Formula; Symmetry; Functional; D(E) averaged from about 0.2 eV below to about 0.2 eV above E_F [states/eV per atom]
MoSi₄Ti₂V; Pmmm; LDA; 0.614